Simulation summary

* HfInNb$_4$ (Cmmm, orthorhombic): r²SCAN electrons per atom (filled shells, Hf 5d) 2.9, band centre from the Fermi level (filled shells, Hf 5d) -1.76 eV, electrons per atom (filled shells, Nb 4d) 4.3, band centre from the Fermi level (filled shells, Nb 4d) -1.72 eV, electrons per atom (filled shells, In 5s) 1.0, band centre from the Fermi level (filled shells, In 5s) -6.35 eV
* NbRuV (P4/nmm, tetragonal): r²SCAN quadrupole coupling size (V) 1.12 MHz, highest NQR line (V) 0.239 MHz, field gradient Vzz (Ru) 0.10 ×10²¹ V/m², field gradient's asymmetry (Ru) 0.00, quadrupole coupling size (Ru) 1.12 MHz, highest NQR line (Ru) 0.336 MHz
* Mo2CrGa (Ama2): r²SCAN log moment slope with log volume 4.62, hydrostatic bulk modulus 188 GPa
* CsK3Cu2As2 (Pm): r2SCAN+rVV10 field gradient Vzz (Cs) -8.24 ×10²¹ V/m², field gradient's asymmetry (Cs) 0.23, quadrupole coupling size (Cs) 0.683 MHz, highest NQR line (Cs) 0.146 MHz, field gradient Vzz (Cu) -9.20 ×10²¹ V/m², field gradient's asymmetry (Cu) 0.01
* Al$_2$CoFeIr$_2$V$_2$ (P$\bar{4}$m2, tetragonal): r²SCAN colour CIELAB (L*) 76, colour CIELAB (a*) 1, colour CIELAB (b*) -7, colour CIELAB (C*) 7
* C$_{15}$H$_8$Cl$_4$N$_2$O (P$\bar{1}$, triclinic): r2SCAN+rVV10 field gradient Vzz (O) -13.2 ×10²¹ V/m², field gradient's asymmetry (O) 0.53, quadrupole coupling size (O) 8.20 MHz, highest NQR line (O) 2.34 MHz
* CaHgPbSr (F$\bar{4}$3m, cubic): HSE06 calculated least direct gap 0.36 eV, calculated band gap with spin-orbit coupling 0.00 eV
* CuIn$_4$IrSr$_2$ (Amm2, orthorhombic): r²SCAN absorption of a small sphere in water (400 to 700 nm) 19 μm²/μm³, absorption of a small sphere in water (700 to 1350 nm) 6.2 μm²/μm³